Computed values

At the GGA-PBEsol level, orthorhombic BaSrTi2O6 (Amm2) (under 8 GPa pressure) shows a longest Sr bond length in the first coordination shell of 2.750 Å and a ΔV/V_0 of -4.475 %.
At the GGA-PBE level, orthorhombic KSrVO4 (Pnma) (ε_biax = -1.5% in the (100) plane) shows a longest Sr bond length in the first coordination shell of 2.742 Å and an out-of-plane strain normal to (100) of 0.920 %.